With r2SCAN, we obtain for hafnium scandium arsenide (HfScAs) in Pmm2 (remark: doubtful) an energy of mixing from Sc2As and Hf2As in the P4/nmm structure of 49.23 meV/atom.